{"compound": "surface reaction CH3CCH_ads → CH3CC_ads + H_ads on single-crystal Ru(0001)", "method": "optB88-vdW//rev-vdW-DF2", "remark": "the same calculation in rev-vdW-DF2 missed its lab check", "activation barrier from the adsorbed reactant [eV]": 0.68, "energy of the transition state relative to the gas-phase reactant [eV]": -2.23}
{"compound": "scission of a ring bond in cyclo[CCCHCHCHCH]*, yielding CCHCHCHCHC*, on Mo(110)", "method": "RPBE//rev-vdW-DF2", "activation barrier from the adsorbed reactant [eV]": 1.25}